Compound, Symmetry, Theory, E_surf [J/m2]
(01-12) Rh2CuGa4 surface, R3m, r²SCAN, 1.2